Task: estimate the r²SCAN result for a (010) slab of Hg4SeS3 (C2, monoclinic).
Answer: γ_surf 0.19 J/m^2

Q: What does r²SCAN+U give for a (010) slab of Sr2MoO4 (Cmce, orthorhombic)?
A: The γ_surf is 1.03 J/m^2.

Task: estimate the r²SCAN result for the (100) surface of GdMoO4F (P21/c).
Answer: γ_surf 0.55 J/m^2

Task: estimate the r²SCAN+rVV10 result for a (010) slab of Nd3ZnO (Cmcm, orthorhombic).
Answer: γ_surf 1.18 J/m^2

Q: What does r²SCAN give for the (106) surface of YSc5Pd6 (P4/mmm)?
A: The γ_surf is 1.26 J/m^2.

Q: What does r²SCAN give for a (210) slab of HfCoSi (Pnma, orthorhombic)?
A: The γ_surf is 2.28 J/m^2.

Task: estimate the r²SCAN result for the (100) surface of Cu2BeSnSe4 (I-4).
Answer: γ_surf 0.65 J/m^2

Q: What does r²SCAN give for a (105) slab of PrIrSn2 (Immm, orthorhombic)?
A: The γ_surf is 0.93 J/m^2.

Task: estimate the r²SCAN result for a (114) slab of Pd5Au2Ga (I4/mmm, tetragonal).
Answer: γ_surf 1.29 J/m^2

Q: What does r²SCAN give for a (102) slab of Y4Pt3Ga (Pm, monoclinic)?
A: The γ_surf is 1.21 J/m^2.

Task: estimate the r²SCAN result for a (100) slab of Cd3UO6 (P2_1/c, monoclinic).
Answer: γ_surf 1.00 J/m^2

Task: estimate the r²SCAN result for a (111) slab of orthorhombic NiGe (no spin).
Answer: γ_surf 1.43 J/m^2

Task: estimate the r²SCAN result for a (110) slab of Ca2ScGaO5 (Ima2, orthorhombic) (remark: may be polar).
Answer: γ_surf 1.47 J/m^2

Q: What does r²SCAN+rVV10 give for a (100) slab of Ag2SnSe2S (Cmc2_1, orthorhombic)?
A: The γ_surf is 0.25 J/m^2.

Task: estimate the PBEsol result for a (132) slab of Y2Si (Cmcm, orthorhombic).
Answer: γ_surf 1.18 J/m^2

Q: What does r²SCAN give for the (110) surface of Ti5Ir3 (P4/mmm)?
A: The γ_surf is 2.08 J/m^2.

Task: estimate the r²SCAN+rVV10 result for the (210) surface of Mn7GeN2 (Fm-3m).
Answer: γ_surf 1.66 J/m^2

Task: estimate the r²SCAN result for a (110) slab of Y2AgGa (Fm-3m, cubic).
Answer: γ_surf 1.14 J/m^2

Q: What does r²SCAN give for a (11-23) slab of MoCr7 (R-3m, rhombohedral)?
A: The γ_surf is 2.77 J/m^2.

Task: estimate the r²SCAN result for the (001) surface of Hf3Se2 (I4/mmm).
Answer: γ_surf 0.08 J/m^2

Task: estimate the r²SCAN result for a (201) slab of CaCu2Si (Pnma, orthorhombic).
Answer: γ_surf 0.93 J/m^2

Q: What does r²SCAN give for the (010) surface of Sr3MoN4 (Pbca)?
A: The γ_surf is 0.85 J/m^2.

Task: estimate the r²SCAN result for a (114) slab of NbP (I4_1md, tetragonal).
Answer: γ_surf 2.46 J/m^2

Q: What does r²SCAN give for a (132) slab of Sc6Ni5Ru (Cmmm, orthorhombic) (no spin)?
A: The γ_surf is 1.54 J/m^2.